Computed values

V_Si near the interface of SiO2 on a strain-relaxed Si0.5Ge0.5(001) substrate, in the Si0.5Ge0.5, 3.3 Å away from interface 2, site bonded to 2 germanium and 2 silicon atoms by HSE06 hybrid DFT (remark: one site in one model; a nearby site is lower; a lower state of another sort isn't counted; this method missed its lab check) → defect level above the Si0.5Ge0.5 VBM for a change of charge from -1 to -2 with atoms frozen in the initial-state geometry 1.03 eV, relaxation energy after the vertical transition from charge -1 to -2 0.22 eV, defect level above the Si0.5Ge0.5 VBM for a change of charge from -2 to -1 with atoms frozen in the initial-state geometry 0.61 eV, relaxation energy after the vertical transition from charge -2 to -1 0.20 eV, ΔQ = (Σ mi ΔR_i²)^½ between charge states -1 and -2 3.0 amu^½ Å
wurtzite AlN alloyed with Ca and Zr at 8.33% and 8.33% of the cation sites, respectively, (0001)-oriented film at -1% epitaxial strain, biaxial, one Al40Ca4Zr4N48 special quasirandom structure, uniform switching through the hexagonal layered (h-BN-type) phase by DFT-LDA (remark: not checked against measurements) → energy barrier to polarisation reversal, ΔEb 395.8 meV per formula unit, energy of the switched state relative to the initial state, with the dopant sites unchanged 16.1 meV per formula unit, half of the polarisation reversal 2P_s along the c-axis 128.4 μC/cm2
Ta2C in P-3m1, Ir migration by the vacancy mechanism, on Ta's site, paired with a vacancy of Ta by PBEsol on r²SCAN geometries (remark: the same calculation in r2SCAN missed its lab check) → Ea for diffusion at constant cv 2.01 eV
cleavage of the Sn-O bond of a Sn(CH3)2(OH)-OSn(OH)2CH3 model cluster (tin-oxo resist) by the anion HF2⁻ in water, 3 additional explicit water molecules, 1 M etchant, pathway in which the metal first binds the incoming group by B3LYP-D4/C-PCM (remark: this method missed its lab check; the metal has fewer neighbors than in many solids, so may react far more easily than its film; the metal may hold too few waters; ωB97M-V's barriers on metals are below measured ones; forms with a further bridge, which can be much lower, were left out) → Gibbs free energy increase at 25 °C between the two points that define the ωB97M-V barrier 37.0 kJ/mol
diamond(111), with one H on each top C atom, ordered monolayer of the alkyne C12H5F17 (C-H* + R-C≡CH → C-CH=CHR*, R = 1H,1H,2H,2H-perfluorodecyl), 3.04 molecules per nm², 1 per cell by rev-vdW-DF2 → no. of gauche bonds in tails 0 per cell, ⟨N_bonds⟩ (molecule–surface) 1 per molecule, bond length from the molecule's C to the surface's C 1.53 Å
bare RuAl(110), ordered monolayer of the sulfonic acid C6H6O3S (R-SO3H → RSO3* + ½ H2, R = phenyl), 3.99 molecules per nm², 2 per cell by r²SCAN+rVV10 on rev-vdW-DF2 geometries (remark: this kind of calculation missed its lab check; r2SCAN+rVV10's magnetism here may be an artefact; such changes were mostly too negative) → work function shift ΔΦ on coating -2.52 eV
the reaction ZrCl4(g) + 2 Si2H6(g) → ZrSi2(s) + 2 SiCl2(g) + 6 H2(g) by rev-vdW-DF2 (remark: this method missed its lab check, putting depositions too far uphill) → reaction energy without zero-point or thermal corrections 2.45 eV, Gibbs free energy change at 200 °C for gaseous reactants and products each at 1 bar -0.49 eV, Gibbs free energy change at 300 °C for gaseous reactants and products each at 1 bar -1.04 eV, Gibbs free energy change at 400 °C for gaseous reactants and products each at 1 bar -1.59 eV
ferroelectric orthorhombic (Pca2_1) Hf0.5Zr0.5O2(111) sandwiched between short-circuited Rh(111) electrodes, 6 cation planes thick, ordered alloy, fcc Rh strained to fit the film, abrupt single-domain model, polarization counted from cubic fluorite, polarized from bottom to top, with one O vacancy just under cation plane 3 from the bottom (by its place in the cubic fluorite), on a site that is threefold in the bulk, one per 45 Å², neutral cell, planes counted from the interface that the polarization points away from by r²SCAN+rVV10 (remark: not checked against measurements; the defect may be spread over several sites) → layer-resolved out-of-plane cation–anion polar shift (cation layer 1) -0.18 Å, layer-resolved out-of-plane cation–anion polar shift (cation layer 2) -0.15 Å, layer-resolved out-of-plane cation–anion polar shift (cation layer 3) 0.16 Å, layer-resolved out-of-plane cation–anion polar shift (cation layer 4) 0.17 Å, layer-resolved out-of-plane cation–anion polar shift (cation layer 5) 0.19 Å, layer-resolved out-of-plane cation–anion polar shift (cation layer 6) 0.25 Å
rhodium aluminide in Pm-3m, Ge diffusion via vacancies, substituting for Rh, as a complex with a vacant Rh site by optB86b-vdW on r²SCAN geometries (remark: not checked against measurements; an upper bound; activation energies built on it missed their lab check) → migration barrier in all three dimensions 3.19 eV, peak energy of the highest impurity–vacancy exchange step, measured from the most strongly bound impurity–vacancy pair 0.97 eV
hydroxylated alpha-Al2O3 (0001) carrying 15.3 × 10¹⁴ bridging OH/cm², band of the Al-O stretch of OH bonded to two Al and Hf (mixed with the C-C stretch of CH3 bonded to C; one mode per cell) at the reacting site after the step O-H* + Hf(MeCp)2Me(OMe) → O-Hf(MeCp)2(OMe)* + CH4, cell area 1.4 nm² by rev-vdW-DF2 (remark: the product may have lower forms) → average length of the bonds undergoing the stretching vibration 1.865 Å
Sn-substituted AlP (F-43m, Al-site dopant fraction 6.25%, dopant concentration 1.5×10²¹ cm⁻³), regularly spaced neutral dopants, constrained to the pristine r2SCAN cell, no SO coupling by r2SCAN meta-GGA (remark: the same calculation in HSE06 missed its lab check; the Fermi level is uncertain) → EF − EV 2.371 eV
amorphous gallium-zinc oxide (1:1 Ga:Zn), O atom (bonded to 2 Ga and 2 Zn at 1.84 to 2.41 Å), sample 8, generated by quenching, no defect introduced by HSE06 on r²SCAN geometries (remark: such values missed their lab check; a learned potential made the glass) → C_Q (e²qQ/h) of ¹⁷O 4.70 MHz